Simulation summary

TiSnS3Se (P3m1), neutral Se vacancy, 24-atom cell | DFT-LDA | calculated gap between filled and empty levels 0.000 eV